Calculated properties

Q: What does r2SCAN+rVV10 give for In3AlPAsSb2 in Amm2 (remark: doubtful: it includes the strain energy of another functional's geometry)?
A: The excess enthalpy over a mechanical mixture of Amm2 Al4PAsSb2 and Amm2 In4PAsSb2 is 18.39 meV per atom.